DFT results

r²SCAN with semicore states run on amorphous oxide of In and Ga in the atomic ratio 2:1, O atom (bonded to 2 In and 1 Ga at 1.87 to 2.10 Å), defect-free, quenched sample 4 (remark: such values missed their lab check; a learned potential made the glass) finished: ¹⁷O QCC (C_Q) = 5.23 MHz